Calculated properties

With DFT-HSE06, we obtain for CaCe2UO8 in I4/mmm a calculated lowest direct bandgap of 3.42 eV, a mass per unit volume of 7.52 g cm⁻³ and an energy relative to the most stable decomposition products of 59 meV/atom.
Calculations on RhSnF7 in C222_1 with DFT-HSE06 yield a calculated lowest direct bandgap of 3.49 eV.
With DFT-HSE06, we obtain for NaAg2AlF6 in P2_1/c a calculated lowest direct bandgap of 4.47 eV and a calculated energy gap including spin-orbit interaction of 4.32 eV.
With DFT-HSE06, we obtain for thallium metaborate in R-3c a calculated lowest direct bandgap of 3.91 eV.
With DFT-HSE06, we obtain for SbTeSe in C2/m a calculated lowest direct bandgap of 0.71 eV and a calculated energy gap including spin-orbit interaction of 0.20 eV.
Calculations on KPdVO4 in C2/m with r2SCAN+rVV10 yield a calculated lowest direct bandgap of 1.61 eV.
With DFT-HSE06, we obtain for LiMgCdGaO4 in P2/m a calculated lowest direct bandgap of 4.06 eV.
With DFT-HSE06, we obtain for Lu2UZrO8 in I-4 a calculated lowest direct bandgap of 3.87 eV, a mass per unit volume of 9.42 g cm⁻³ and an energy relative to the most stable decomposition products of 22 meV/atom.
Calculations on NaSnP in R-3m with DFT-HSE06 yield a calculated lowest direct bandgap of 1.77 eV.
Calculations on SnGe6Si in I-4 with DFT-HSE06 yield a calculated lowest direct bandgap of 0.82 eV and a calculated energy gap including spin-orbit interaction of 0.58 eV.
Calculations on MgTa2N4 in P4_122 with HSEsol yield a calculated lowest direct bandgap of 1.94 eV, a calculated energy gap including spin-orbit interaction of 1.95 eV, a mass per unit volume of 9.01 g cm⁻³ and an energy relative to the most stable decomposition products of 103 meV/atom.
With DFT-HSE06, we obtain for Na13Nb4O17 in P-1 a calculated lowest direct bandgap of 2.90 eV.
With DFT-HSE06, we obtain for BiV3O9 in P2_1 a calculated lowest direct bandgap of 3.94 eV and a calculated energy gap including spin-orbit interaction of 3.74 eV.
Calculations on Hg2Zn5Al2Se6S4 in P-4m2 with DFT-HSE06 yield a calculated lowest direct bandgap of 1.61 eV and a calculated energy gap including spin-orbit interaction of 1.51 eV.
With DFT-HSE06, we obtain for Ca4P2O in I-42d a calculated lowest direct bandgap of 1.79 eV.
With DFT-HSE06, we obtain for CsHf2N3 in P-3m1 a calculated lowest direct bandgap of 2.82 eV.
With DFT-HSE06, we obtain for Ba4SiN4 in P-43n a calculated lowest direct bandgap of 2.23 eV and a calculated energy gap including spin-orbit interaction of 2.22 eV.
With DFT-HSE06, we obtain for AlGeTe in R-3m a calculated lowest direct bandgap of 1.52 eV and a calculated energy gap including spin-orbit interaction of 1.08 eV.
Calculations on Sc3Al5O12 in Ia-3d with DFT-HSE06 yield a calculated lowest direct bandgap of 5.87 eV.
With HSE06+D3, we obtain for Rb2AsSe2 in P2_1/c a calculated lowest direct bandgap of 2.65 eV, a calculated energy gap including spin-orbit interaction of 2.62 eV, a mass per unit volume of 3.87 g cm⁻³ and an energy relative to the most stable decomposition products of 32 meV/atom.
With DFT-HSE06, we obtain for Li4OCl2 in I4/mmm a calculated lowest direct bandgap of 7.11 eV.
With DFT-HSE06, we obtain for dysprosium borate in R-3c (remark: 4f levels left out) a calculated lowest direct bandgap of 7.09 eV.
Calculations on barium ozonide in P4_12_12 with DFT-r2SCAN yield a calculated lowest direct bandgap of 1.76 eV.
With DFT-HSE06, we obtain for Mg2SbBr4 in R-3m a calculated lowest direct bandgap of 1.66 eV and a calculated energy gap including spin-orbit interaction of 0.63 eV.
Calculations on ThGeSe3 in P2_1/m with r2SCAN+D4 yield a calculated lowest direct bandgap of 0.88 eV.
With DFT-HSE06, we obtain for MgZn4S5 in Pmn2_1 a calculated lowest direct bandgap of 3.40 eV.
Calculations on KCuZnTiSe3S in Ama2 with DFT-HSE06 yield a calculated lowest direct bandgap of 2.49 eV.
Calculations on KAlSe2 in I4/mcm with DFT-HSE06 yield a calculated lowest direct bandgap of 3.93 eV, a calculated energy gap including spin-orbit interaction of 3.80 eV, a mass per unit volume of 3.50 g cm⁻³ and an energy relative to the most stable decomposition products of 37 meV/atom.
Calculations on K4BaTeBr4 in I4/m with DFT-HSE06 yield a calculated lowest direct bandgap of 3.13 eV, a calculated energy gap including spin-orbit interaction of 2.98 eV, a mass per unit volume of 3.14 g cm⁻³ and an energy relative to the most stable decomposition products of 46 meV/atom.
Calculations on K12Cd6Te11 in Cm with r2SCAN+rVV10 yield a calculated lowest direct bandgap of 1.72 eV.
With DFT-HSE06, we obtain for ZnVO3 in P-1 a calculated lowest direct bandgap of 2.66 eV, a mass per unit volume of 5.07 g cm⁻³ and an energy relative to the most stable decomposition products of 59 meV/atom.
With DFT-PBEsol, we obtain for ThFe4P12 in Im-3 a calculated lowest direct bandgap of 0.52 eV.